DFT results

We ran HISS on a Si dangling bond (backed by three C) with added O near the interface of nitrided SiO2 on the polar faces of 4H-SiC (0.7 Å into the 4H-SiC from interface 1, the Si face, (0001), of 4H-SiC against nitrided SiO2) (remark: one site in one model; a lower structure may be missing; the passivant also bonds to other atoms; a nearby site is lower; a lower state of another sort isn't counted; the same calculation in HSE06 missed its lab check) and found that its transition level above valence band of 4H-SiC (+1/-1) is 0.09 eV.